Computed values

[r2SCAN ΔSCF on r2SCAN+rVV10 geometries] α-cristobalite SiO₂(101) slab with single (Q3) silanols at a coverage of 4.9 nm⁻², C atom (bonded to H, 2 C and Y; one of 12 alike) of intact adsorbed Y(MeCp)3, coverage 0.61 per nm² (remark: not checked against measurements): core-level C 1s binding-energy shift (relative to C bonded to H, 2 C and Y in gaseous Y(MeCp)3, a mean over 12 such atoms) = -0.43 eV, initial-state part of the C 1s shift (relative to C bonded to H, 2 C and Y in gaseous Y(MeCp)3, a mean over 12 such atoms) = 0.13 eV, final-state (screening) part of the C 1s shift (relative to C bonded to H, 2 C and Y in gaseous Y(MeCp)3, a mean over 12 such atoms) = -0.56 eV